Calculated properties

Formula & Symmetry & Functional & Result \\
\hline
MnCo2Pd & P4mm & GGA-PBE & density of states N(E) averaged over approximately EF ± 0.2 eV 0.732 states/eV per atom; average vF 3.046 10⁵ m/s; spin polarization ratio near the Fermi energy -51.36 %; maximum local spin moment 3.499 Bohr magnetons \\
TiNiAl & #156 & GGA-PBE & mass per unit volume 5.152 g cm⁻³; mean nearest-neighbour distance 2.566 Å; cell length a 2.789 Å; cell length c 6.390 Å; avg. NN distance at the Ni site (12 neighbors) 2.684 Å \\